{"compound": "TiS2", "space_group": "P63mc", "method": "r2SCAN + spin-orbit coupling", "valence-band spin splitting [meV]": 0.00, "conduction-band spin splitting [meV]": 0.00}
{"compound": "LiAgAl2Se4", "space_group": "I-4", "method": "r2SCAN + spin-orbit coupling", "valence-band spin splitting [meV]": 15, "conduction-band spin splitting [meV]": 0.00}
{"compound": "Ag₂PbGeS₄", "space_group": "Ama2, No. 40", "method": "r2SCAN + spin-orbit coupling", "valence-band spin splitting [meV]": 0.00, "conduction-band spin splitting [meV]": 150}
{"compound": "Rb₃YSc₂Te₆", "space_group": "C2/m, No. 12", "method": "r2SCAN + spin-orbit coupling", "valence-band spin splitting [meV]": 0.00, "linear spin-splitting coefficient for holes [eV Å]": 0.00, "conduction-band spin splitting [meV]": 0.00, "spin-splitting strength α in the conduction band [eV Å]": 0.00}